First-principles data

| formula | space group | functional | band gap E<sub>g</sub> including spin-orbit coupling (r2SCAN) [eV] |
|---|---|---|---|
| BaAg2SiTeSe3 | Cm | r2SCAN + spin-orbit coupling | 0.72 |
| AsCd<sub>2</sub>I<sub>3</sub>Zn | Pm, No. 6 | r2SCAN + spin-orbit coupling | 1.43 |
| Cl<sub>2</sub>Na<sub>2</sub>Nb<sub>2</sub>O<sub>5</sub> | I4/mmm, No. 139 | r2SCAN + spin-orbit coupling | 1.97 |
| Na2BiScO4 | P2/m | r2SCAN + spin-orbit coupling | 2.26 |
| ordered Rb<sub>0.25</sub>Na<sub>0.5</sub>Li<sub>0.25</sub>F | Cmcm, No. 63 | r2SCAN + spin-orbit coupling | 7.16 |
| Ag<sub>2</sub>CaF<sub>8</sub>Zr | Pmmm, No. 47 | r2SCAN + spin-orbit coupling | 2.90 |
| ordered Cs<sub>0.5</sub>Li<sub>0.5</sub>HgBr<sub>3</sub> | R-3, No. 148 | r2SCAN + spin-orbit coupling | 2.44 |
| Al<sub>7</sub>N<sub>8</sub>Y | Cm, No. 8 | r2SCAN + spin-orbit coupling | 3.78 |